{"compound": "barium aluminum niobate (Ba₂AlNbO₆)", "space_group": "Fm3̄m", "system": "temperature: 600", "method": "DFT-r2SCAN", "lattice thermal conductivity in its best direction at 600 K by the Boltzmann equation in r2SCAN [W/(m K)]": 4.29, "mean lattice thermal conductivity with one isotope of each element at 600 K by the Boltzmann equation in r2SCAN [W/(m K)]": 4.29, "share of the heat-carrying phonons' scattering that is by four-phonon collisions at 600 K by the Boltzmann equation in r2SCAN [%]": 9.0, "free path beyond which half of the heat is carried at 600 K by the Boltzmann equation in r2SCAN [nm]": 17.6, "lattice thermal conductivity along a at 600 K by the Boltzmann equation in r2SCAN [W/(m K)]": 4.29, "lattice thermal conductivity along b at 600 K by the Boltzmann equation in r2SCAN [W/(m K)]": 4.29}
{"compound": "silicon dioxide (SiO₂)", "space_group": "R32", "system": "temperature: 600", "method": "DFT-r2SCAN", "lattice thermal conductivity in its best direction at 600 K by the Boltzmann equation in r2SCAN [W/(m K)]": 3.89, "mean lattice thermal conductivity with one isotope of each element at 600 K by the Boltzmann equation in r2SCAN [W/(m K)]": 2.44, "share of the heat-carrying phonons' scattering that is by four-phonon collisions at 600 K by the Boltzmann equation in r2SCAN [%]": 43.0, "free path beyond which half of the heat is carried at 600 K by the Boltzmann equation in r2SCAN [nm]": 1.6, "lattice thermal conductivity along a at 600 K by the Boltzmann equation in r2SCAN [W/(m K)]": 1.71, "lattice thermal conductivity along b at 600 K by the Boltzmann equation in r2SCAN [W/(m K)]": 1.71}
{"compound": "double perovskite La₂MgHfO₆", "system": "temperature: 600", "method": "DFT-r2SCAN", "lattice thermal conductivity in its best direction at 600 K by the Boltzmann equation in r2SCAN [W/(m K)]": 2.36, "mean lattice thermal conductivity with one isotope of each element at 600 K by the Boltzmann equation in r2SCAN [W/(m K)]": 2.24, "share of the heat-carrying phonons' scattering that is by four-phonon collisions at 600 K by the Boltzmann equation in r2SCAN [%]": 8.7, "free path beyond which half of the heat is carried at 600 K by the Boltzmann equation in r2SCAN [nm]": 26.3, "lattice thermal conductivity along a at 600 K by the Boltzmann equation in r2SCAN [W/(m K)]": 2.34, "lattice thermal conductivity along b at 600 K by the Boltzmann equation in r2SCAN [W/(m K)]": 2.00}
{"compound": "GaAlO₃", "space_group": "R32", "method": "DFT-r2SCAN", "lattice thermal conductivity in its best direction at 600 K by the Boltzmann equation in r2SCAN [W/(m K)]": 7.37}